Simulation summary

| Crystal | System | Method | Remark | Result |
|---|---|---|---|---|
| dried amorphous SiO2, with strained, exposed Si and 1.4 free OH per nm² | reaction GeH4 → GeH3* + H* (opening one of the surface's Si-O bonds), 1.45 nm² cell | optB88-vdW//r²SCAN+rVV10 | r2SCAN+rVV10 missed its lab check on barriers; one patch of a glass that a learned potential made; the slab has a lower form | activation barrier (from the adsorbed state) 0.58 eV; transition-state energy (relative to the separated reactants) 0.16 eV |
| clean 2×1-reconstructed Si(001) surface with one Ge atom at the nearest like surface site to which the reaction site is not bonded | reaction PH3(g) → PH2* + H* (dissociative adsorption) at the two atoms of one dimer (bare Si and bare Si), 2.36 nm² supercell | rev-vdW-DF2//r²SCAN+rVV10 | r2SCAN+rVV10 missed its lab check on barriers; the adsorbed state is at another site | activation barrier (from the adsorbed state) 0.77 eV |
| H-covered Si(110) surface, apart from the reacting sites | reaction SiH3Cl(g) → SiH2Cl* + H* (dissociative adsorption) at two bonded surface atoms (bare Si and bare Si), 1.25 nm² supercell | r²SCAN+rVV10 | this method missed its lab check on barriers | activation barrier (from the adsorbed state) 0.16 eV; transition-state energy (relative to the separated reactants) -0.29 eV; reverse barrier 2.13 eV; overall barrier (largest rise from any state to a later one) 0.16 eV |
| hydroxylated monoclinic HfO2(001) with 7.6 bridging OH/nm² | reaction O-H* + ZrCp(NMe2)3 → O-Zr(C5H5)(NMe2)2* + HNMe2 (first ligand exchange), 1.06 nm² supercell | r²SCAN+rVV10 | this method missed its lab check on barriers; a lower path may exist; crowded by its periodic images | activation barrier (from the adsorbed state) 0.22 eV; transition-state energy (relative to the separated reactants) -1.19 eV; reverse barrier (from the adsorbed products) 0.53 eV |